DFT results

1. Ge monovacancy in the vicinity of the Si0.5Ge0.5(001)/SiO2 interface with Si0.5Ge0.5 epitaxially strained to Si, 9.0 Å into the Si0.5Ge0.5 from interface 2, at a site bonded to 2 Ge + 2 Si, Fermi level at the VBM of Si0.5Ge0.5, against Ge: HISS (remark: one site in one model; not checked against measurements) defect formation energy in charge state +1 4.09 eV, defect formation energy in charge state -4 8.08 eV
2. clean InP(111)A-2×2, reaction Ga(C2H5)3(g) → Ga(C2H5)2* + C2H5* (dissociative adsorption; Ga(C2H5)2 goes to the P atom and C2H5 to the In atom) at two bonded surface atoms (bare In and bare P), 1.80 nm² cell: RPBE//r2SCAN+rVV10 (remark: not checked against measurements) E_ads before reaction (negative = bound) 0.39 eV, reaction energy with the separated reactants as the zero of energy, to the product -0.08 eV
3. Cl/Mo3Si(110) (adatom, Si-terminated surface, preadsorbed CO at 3.0 nm⁻²), 1.35 nm² cell: rev-vdW-DF2 (remark: this method missed its lab check on clean surfaces) adsorption energy (negative values indicate binding) -3.37 eV, adsorption energy penalty vs. the clean surface (positive = weaker binding) -0.03 eV
4. HfB2 in P6/mmm, no. 191, Rh_i diffusion: r²SCAN (remark: not checked against measurements; may not be converged with the cell's size) transition-state solution energy of Rh, highest saddle, vs. elemental bulk Rh 11.19 eV
5. one layer of pseudomorphic Ru on W(110): PBEsol (remark: the clean slab's structure differs between functionals; the added element's arrangement is assumed) d-band center of surface-layer Ru relative to the Fermi level -1.17 eV
6. GaN, complex formed by a substitutional Ge impurity at the Ga site and a substitutional Fe impurity at the Ga site (GeGa–FeGa), charge 0, spin 2, about C1 symmetry, nucleus: Ga with 4 N at 1.92 to 1.96 Å, 3.15 Å from the atom with the most spin, the higher in isotropic coupling's size of 2 such: r2SCAN on HSE06 geometries CQ(⁶⁹Ga) -7.61 MHz, net unpaired spin inside the atomic Voronoi polyhedron 0.008 electrons
7. a-In–Ga–Zn–O with cation ratio In:Ga:Zn = 2:1:2, Zn atom (bonded to 4 O at 1.91 to 2.00 Å) (the lower in coupling of 2 such), defect-free, quenched sample 5: r2SCAN with semicore states (remark: such values missed their lab check; a learned potential made the glass) nuclear quadrupole coupling constant C_Q of ⁶⁷Zn -18.7 MHz
8. IrAl3 in P63/mmc, no. 194, free-standing [10-10] nanowire (d = 0.92 nm), 32 atoms per repeat, as Al24Ir8: RPBE on rescaled r2SCAN geometries (remark: partly reconstructed from the ideal cut) Fermi-level DOS per atom 0.427 states/(eV atom)
9. NO adsorbed on the clean Al(111) surface, coverage 0.91 per nm², intact: RPBE (remark: the same calculation in r2SCAN+rVV10 missed its lab check; at best metastable, as a reacted form is lower in r2SCAN+rVV10) E_ads (negative for stable adsorption) -2.21 eV
10. Si2CN4 in Aea2, In on C's site: HSE06 (remark: the carriers may be the host's own; a charge may not be stable; a further charge may be stable; not checked against measurements) lowest thermodynamically stable charge state -3 e
11. a shorted capacitor of polar (Pca21) Hf0.5Zr0.5O2 (001) between Mo(110) electrodes, 8 cation planes thick, ordered alloy, bcc Mo strained to fit the film, abrupt single-domain model, polarization counted from cubic fluorite, with 1/2 O added for each outermost cation at its top interface, polarized toward the top interface: RPBE on r2SCAN+rVV10 geometries (remark: not checked against measurements) out-of-plane electric field Ez inside the film (negative if antiparallel to P) 0.0 MV/cm
12. CH2CHCHCH2 on Ir(100), 1.19 nm² cell: rev-vdW-DF2 (remark: a forced packing, past saturation) average adsorption energy per adsorbate at a coverage of 4.2 nm⁻² (negative if bound) -2.03 eV